Computed values

r2SCAN predicts that Zr6Co2N [P21/c] has a mass per unit volume of 6.95 g/cm³, a decomposition energy ΔEd (compound minus competing phases) of 40 meV atom⁻¹, an E_coh of 5.93 eV atom⁻¹ and a total density of states (TDOS) at EF of 0.74 per eV per atom.